N4Ti3 in No. 12 | MACE-MPA-0 (machine-learned potential) | atomic volume 10.8 Å³/atom
Ba2MgH6 in P-3m1 | PET-OMAD-S (machine-learned potential) | E_form -0.50 eV per atom
Hf2MoSi2Zr in No. 42 | PET-OMAD-S (machine-learned potential) (remark: without LO-TO splitting) | highest phonon wavenumber at q = 0 (without LO–TO splitting) 373 cm^-1
Ba2Cl6Sr in No. 189, sheared by +1.5% between the [1-100] and [0001] axes | B3LYP | computed minimum direct band gap 6.097 eV
CdCu2S2SiTe2 in No. 5, -2% uniaxial strain parallel to [001] | HSE06 | computed minimum direct band gap 1.713 eV | energy difference ΔE with respect to the unstrained lattice 1.371 meV atom⁻¹ | σ (uniaxial, tension positive) -0.912 GPa
ordered Ta0.5Nb0.5W5 in No. 2 | rMS-RPBEl (remark: doubtful: it includes the strain energy of another functional's geometry) | E_form -0.06 eV per atom
LaMoN3 in No. 40, same cell size and shape as YMoN3 | r2SCAN | lowest zone-center optical phonon frequency (negative if imaginary) 36.35 cm^-1
Ge4Mn7Ti in No. 12 | LDA | electronic density of states near the Fermi level (within about 0.4 eV) 0.935 states/eV per atom | DOS spin polarization near EF -5.56 % | max. atomic spin moment ms 2.200 μB
ordered CaOBr0.25Cl0.75 in No. 8 | r2SCAN+D4 (remark: doubtful: it includes the strain energy of another functional's geometry) | CaOCl–CaOBr mixing energy (C2/m endmembers as reference) 0.866 meV atom⁻¹
Pt2CoNi in C2/m | r2SCAN | avg. NN distance at the Pt site (12 neighbors) 2.671 Å
Mg2CdZn2O5 in R3m | PET-OMat-S (machine-learned potential) | lowest zone-center optical phonon frequency (negative if imaginary) 49.57 cm^-1 | lattice thermal conductivity (κxx + κyy + κzz)/3 at 300 K 18.14 W/m·K | κL (⊥ c, 300 K) 23.38 W/m·K | average lattice thermal conductivity of the isotopically pure crystal at 300 K 19.38 W/m·K
ordered Mg0.2Zn0.8S0.8Te0.2 in No. 160 | PBEsol | C33 119.7 GPa | C44 22.15 GPa | VRH Poisson's ratio 0.318 | vL (polycrystal) 4.936 km s⁻¹ | transverse elastic wave velocity in the polycrystal 2.552 km s⁻¹ | Debye temperature ΘD from the average sound velocity 305.8 K
Ag2BInSe4 in No. 82 | PBEsol | orientationally averaged effective hole mass (harmonic average) 0.611 m₀ | isotropic shear modulus μ (Hill approximation) 16.09 GPa | E_VRH 44.62 GPa | C11 85.13 GPa | C12 57.21 GPa
Ba4SeS2Te in Pmmm | r2SCAN | atomic volume 36.9 Å³/atom
AsFeTe in No. 14, -3% uniaxial strain parallel to [010] | HSE06 (remark: without LO-TO splitting) | highest phonon wavenumber at q = 0 (without LO–TO splitting) 360 cm^-1
SbGa2Al3As6 in P3m1 | HISS | computed energy band gap 0.24 eV
TiNi4Al5 in P4/mmm | OFR2 | atomic volume 12.5 Å³/atom
CaGe4O9 in No. 5 | r2SCAN+D3(BJ)-ATM | CBM effective mass 0.36 m₀
ordered CdAs0.25P1.75 in No. 3 | PBEsol | E_form -0.09 eV per atom
AsZn in No. 2 | r2SCAN | electronic density of states near the Fermi level (within about 0.2 eV) 0.046 states/eV per atom
In2Ni in No. 225 | r2SCAN | atomic volume 19.5 Å³/atom
Mg4O7Zn3 in No. 139 | PBEsol (remark: without LO-TO splitting) | highest phonon wavenumber at q = 0 (without LO–TO splitting) 635 cm^-1
pyrite-type SnO2 in Pa-3, +1% uniaxial strain along [111], other dimensions held | GLLB-SC | computed energy band gap 2.81 eV; vs expt.: SnO2 (P42/mnm): band gap 3.5 eV (n-type electrode)
TiAuIn in F-43m | HSE06 | computed minimum direct band gap 1.175 eV | orientationally averaged effective hole mass (harmonic average) 1.126 m₀